{"formula": "orthorhombic Pd2B (001)", "sg": "Pnnm", "case": "d_slab = 7.8 Å", "xc": "DFT (r2SCAN)", "surface energy [J m⁻²]": 2.0}